compound & symmetry & theory & ΔEf [eV/atom] \\
\hline
Sr4SiSe2 & Amm2 & r²SCAN & -1.50 \\
BiInWSe5 & P1 & r²SCAN+rVV10 & -0.54 \\
Mn3CuO4 & C2/m & r²SCAN+U & -1.70 \\
Al3BC3 & P6_3/mmc & r²SCAN & -0.21 \\
Ga2Co2Ge & P-3m1 & r²SCAN & -0.15 \\
Mn7VC2 & P4/mmm & r²SCAN & -0.12 \\
MoAl2O5 & P6_3/mmc & r²SCAN & -2.68 \\
MoMn4OsZn2C & Pmmm & r²SCAN & -0.02 \\
Fe2OsAl & P4/nmm & r²SCAN & -0.16 \\
Zr5O2N4I4 & P-3m1 & r²SCAN+rVV10 & -2.05 \\
NiSb3O6 & P1 & r²SCAN+U+rVV10 & -1.35 \\
Au3MoP2 & P2_1/m & r²SCAN+rVV10 & -0.24 \\
CaCu3TiTc3O12 & R-3 & r²SCAN+U & -1.91 \\
HfNiSe4 & P2/m & r²SCAN+rVV10 & -0.87 \\
Ta4Ge & P2 & r²SCAN & -0.14 \\
Rh2Co & P6_3/mmc & r²SCAN & 0.01 \\